* amorphous SiO₂ with 4.1 OH groups/nm², C atom (in a molecule with no bond to the surface; bonded to H, 2 C and Ru; one of 5 alike) of intact adsorbed RuCpEt(CO)2, adsorbed at a surface density of 0.69 × 10¹⁴ per cm²: PBEsol ΔSCF on r2SCAN+rVV10 geometries (remark: not checked against measurements; one small patch, and a learned potential made the glass; the surface is metastable, as it has a lower form) core-level C 1s binding-energy shift (relative to C bonded to H, 2 C and Ru in gaseous RuCpEt(CO)2) -0.50 eV